First-principles data

## tin (110)/zinc pyrovanadate (111)
r2SCAN+rVV10 with HSE06 band edges results
remark: this method failed a lab check: a barrier's change between two metals on one substrate
Schottky barrier to the conduction band: 0.37 eV
Schottky barrier to the valence band: 3.08 eV

## RbTbSe2 (10-14)/monoclinic zirconia (110) stack
r2SCAN+rVV10 results
interfacial work of separation: 0.71 J/m2
shortest distance across the interface: 2.23 angstrom
interface dipole potential step ΔV: 0.05 eV

## ruthenium (0001) coating on orthorhombic perovskite-type strontium hafnate (001)
r2SCAN+rVV10 results
interfacial distance: 1.68 angstrom

## P42/nmc HfO2(100) on R-3m SrZrN2(10-14)
r2SCAN+rVV10 results
interfacial work of separation: 2.03 J/m2
shortest distance across the interface: 2.15 angstrom
interface dipole potential step ΔV: 1.33 eV

## aluminum diboride (10-11)/zinc gallate (110) stack
r2SCAN+rVV10 results
remark: this method failed a lab check: work of separation
interfacial work of separation: 1.85 J/m2

## cubic carbon (100)/CaPdF6 (10-11) stack
r2SCAN+rVV10 results
interfacial work of separation: 1.67 J/m2
shortest distance across the interface: 1.35 angstrom
interface dipole potential step ΔV: -0.83 eV

## FeNi3 (111)/disilicon dinitride oxide (010) stack
r2SCAN+rVV10 results
shortest distance across the interface: 2.03 angstrom
interface dipole potential step ΔV: -0.19 eV

## I4/mcm Ni2B(101) on Fm-3m ScN(100)
r2SCAN+rVV10 with HSE06 band edges results
remark: this method failed a lab check: a barrier's change between two metals on one substrate
Schottky barrier to the conduction band: 0.13 eV
Schottky barrier to the valence band: 0.79 eV

## cadmium (10-11)/cubic cadmium selenide (110) stack
r2SCAN+rVV10 results
shortest distance across the interface: 2.72 angstrom

## Mo3Zn on an a-ZrO2 substrate
r2SCAN with HSE06 band edges results
remark: a learned potential made the glass; doubtful
Schottky barrier to the valence band: 3.91 eV

## titanium aluminide (001)/indium nitride (10-10) stack
r2SCAN+rVV10 results
shortest distance across the interface: 1.96 angstrom
interface dipole potential step ΔV: 0.25 eV

## LaPt2 (100)/LaCuO2 (01-12)
r2SCAN+rVV10 with HSE06 band edges results
remark: this method failed a lab check: a barrier's change between two metals on one substrate
Schottky barrier to the conduction band: 1.22 eV
Schottky barrier to the valence band: 2.59 eV